| Formula | expt. | Functional | Remark | Result |
|---|---|---|---|---|
| Pm-3n W(110) on Imma SiB3(010) | - | r2SCAN+rVV10 with HSE06 band edges | this method failed a lab check: a barrier's change between two metals on one substrate | electron Schottky barrier 0.626 eV; hole Schottky barrier 1.56 eV |
| cubic NbC(100) contact on wurtz-stannite Cu₂ZnSiS₄(110) | - | r2SCAN+rVV10 with HSE06 band edges | this method failed a lab check: a barrier's change between two metals on one substrate | electron Schottky barrier 1.64 eV; hole Schottky barrier 1.06 eV |
| Fm-3m Pt(100) on P4/nmm PrOBr(001) | - | r2SCAN+rVV10 with HSE06 band edges | this method failed a lab check: a barrier's change between two metals on one substrate; 4f levels left out | electron Schottky barrier 2.30 eV; hole Schottky barrier 3.08 eV |
| Pm-3n Nb3Ge(110) on F-43m BN(110) | - | r2SCAN+rVV10 with HSE06 band edges | this method failed a lab check: a barrier's change between two metals on one substrate | electron Schottky barrier 2.99 eV; hole Schottky barrier 2.80 eV |
| Pb(111) bonded to La-terminated X1 oxyorthosilicate-structured La₂SiO₅(010) | - | r2SCAN+rVV10 with HSE06 band edges | - | electron Schottky barrier 2.43 eV |
| tetragonal TiAl₃(001) contact on cubic LaAlO₃(100) | - | r2SCAN+rVV10 with HSE06 band edges | this method failed a lab check: a barrier's change between two metals on one substrate | electron Schottky barrier 0.863 eV; hole Schottky barrier 4.01 eV |
| hexagonal C(0001) contact on tetragonal Ba₂PbO₄(101), lattice match 2 | - | r2SCAN+rVV10 with HSE06 band edges | this method failed a lab check: a barrier's change between two metals on one substrate | electron Schottky barrier 1.50 eV; hole Schottky barrier 0.907 eV |
| fcc Pt(111) contact on orthorhombic Ta₃N₅(001), lattice match 2 | - | r2SCAN+rVV10 with HSE06 band edges | this method failed a lab check: a barrier's change between two metals on one substrate | electron Schottky barrier 0.973 eV; hole Schottky barrier 1.26 eV |
| B2 TbMg(111) contact on cubic HfO₂(111) | - | r2SCAN+rVV10 with HSE06 band edges | this method failed a lab check: a barrier's change between two metals on one substrate; 4f levels left out | electron Schottky barrier 0.890 eV; hole Schottky barrier 4.54 eV |
| Co/ZnSe(001) | Co on ZnSe: Schottky barrier for electrons 1.72 eV | r2SCAN with HSE06 band edges | this method failed a lab check: a barrier's change between two contacts on one III–V crystal; this method failed a lab check: a barrier's change between two nitrides or other such compounds on Si or Ge | electron Schottky barrier 1.77 eV; hole Schottky barrier 0.518 eV |
| V₅Si₃/Si(110) | - | r2SCAN with HSE06 band edges | - | electron Schottky barrier 0.538 eV; hole Schottky barrier 0.581 eV |
| Al(111) bonded to rhombohedral trifluoride-structured AlF₃(10−10) | - | r2SCAN+rVV10 with HSE06 band edges | - | electron Schottky barrier 1.82 eV |
| Cu₃Au(111) bonded to orthorhombic perovskite-structured YAlO₃(100) | - | r2SCAN+rVV10 with HSE06 band edges | - | electron Schottky barrier 3.63 eV |
| CuZn(110) bonded to orthorhombic perovskite-structured NaTaO₃(001) | - | r2SCAN+rVV10 with HSE06 band edges | - | electron Schottky barrier 0.203 eV |
| fcc Ag(111) contact on tetragonal KAlF₄(001) | - | r2SCAN+rVV10 with HSE06 band edges | this method failed a lab check: a barrier's change between two metals on one substrate | electron Schottky barrier 5.53 eV; hole Schottky barrier 4.16 eV |
| R-3 Pd20Te7(10-11) on Pmn21 Cu2MgSiS4(110), fit 2 | - | r2SCAN+rVV10 with HSE06 band edges | this method failed a lab check: a barrier's change between two metals on one substrate | electron Schottky barrier 2.05 eV; hole Schottky barrier 1.06 eV |